{"compound": "trigonal Se", "space_group": "P3_221", "system": "substitutional Sb impurity, 3.7% Sb", "method": "PBE+D3(BJ)", "lattice parameter a [Å]": 4.117, "cell length c [Å]": 5.170, "average bond length at the dopant site (2 nearest neighbors) [Å]": 2.674, "relative change in volume per atom [%]": 3.303}